Simulation summary

| Compound | System | Functional | Diagonal element of the isotropic on-site force-constant matrix of Pb [eV/Å²] |
|---|---|---|---|
| beta-silicon carbide | point defect $\mathrm{Pb_{Si}}$, neutral charge state | DFT-r2SCAN | 23.6 |